Compound; Symmetry; Method; Remark; G_VRH [GPa]; E_Hill [GPa]; Elastic constant C11 [GPa]; Elastic constant C12 [GPa]; Elastic constant C13 [GPa]; Elastic constant C33 [GPa]
GaMnHf; #107; MACE-MPA-0 (machine-learned potential); doubtful: it relaxed to a cell whose proportions differ from the given one's by over 8%; 43.48; 110.1; 115.7; 54.06; 65.51; 105.6
Cr2Sc2Ba3As2O5; #139; PET-OMat-S (machine-learned potential); -; 39.34; 103.1; 137.7; 67.81; 71.74; 119.0